r²SCAN+D4 gives NaCuC2 [P4/mmm] a formation energy of 0.27 eV/atom. MACE-MPA-0 (machine-learned potential) gives Sn2Ge3C [P3m1] a formation energy of 0.38 eV/atom. AM05 gives BaAgZnAl2 [Imm2] a formation energy of -0.18 eV/atom. PBEsol gives La2GaZn2Ge [P-6m2] a formation energy of -0.59 eV/atom. LDA gives Cd7S4Se3 [R3m] a formation energy of -0.60 eV/atom. RPA@r²SCAN predicts that NbNi2Ag [P4/mmm] has a formation energy of 0.03 eV/atom. LDA predicts that ordered Zn0.5Hg0.5S [P3m1] has a formation energy of -0.57 eV/atom. revTPSS predicts that ordered CdS0.6Te0.4 [I-4m2] (remark: doubtful: it includes the strain energy of another functional's geometry) has a formation energy of -0.46 eV/atom. LDA gives NiAuAg2 [R3m] (remark: doubtful: it includes the strain energy of another functional's geometry) a formation energy of 0.15 eV/atom. PBEsol predicts that BaSbSi [P-6m2] has a formation energy of -0.45 eV/atom. PBEsol gives K2InBiI6 [R-3] a formation energy of -1.03 eV/atom. r²SCAN-L predicts that Y2B3C [Imm2] has a formation energy of -0.52 eV/atom.